First-principles data

Formula; Space group; Case; Functional; Remark; Result
vacancy-compensated Lu-doped ZrO2 in the antipolar Pbca structure, 12.5% Lu on cation sites, 3.12% V_O on O sites; -; stress-free, Zr28Lu4O62 SQS supercell, one configuration; r²SCAN+rVV10; -; "effective coordination number of Lu 6.6; mean bond length around Lu 2.238 Å; effective coordination number of Zr 6.6; mean bond length around Zr 2.141 Å; effective coordination number of O 3.4; mean bond length around O 2.149 Å"
reaction of SiH2I2 with SiH4 to form SiH3SiHI2 and H2 in the gas phase; -; -; ωB97M-V//ωB97X-D3(BJ); not checked against measurements; ΔH‡ (298 K, singlet path, vs. separated reactants) 272.8 kJ mol⁻¹
amorphous InGaZnO4 of low density (5.24 g/cm³); -; O atom (neighbours Ga at 1.91 Å (which has 4 O), In at 2.18 Å (5 O), In at 2.22 Å (6 O), In at 2.23 Å (6 O)), defect-free, quenched sample 8; LAK ΔSCF on r²SCAN geometries; "not checked against measurements; a learned potential made the glass"; O 1s core-level shift (CLS) from the mean O binding energy in the pristine film 0.48 eV
monoclinic ordered In0.125Al0.875N; Cm, No. 8; Si_i, ordered phase of the alloy; r2SCAN meta-GGA; -; "distance between Si and its nearest neighbor N in the +2 charge state 1.71 Å; distance between Si and its nearest neighbor N in the -1 charge state 1.72 Å; distance between Si and its nearest neighbor N in the -2 charge state 1.81 Å"